DFT results

At the PET-OMat-S (machine-learned potential) level, IrPt3Mo4 [Cmm2] shows a lowest optical phonon frequency at Γ (imaginary shown as negative) of 96.04 cm⁻¹.

According to HSE12s, CaLaRu2Sn2 [P4mm] (+1.5% biaxial strain in the (001) plane) has a lowest optical phonon frequency at Γ (imaginary shown as negative) of 83.80 cm⁻¹.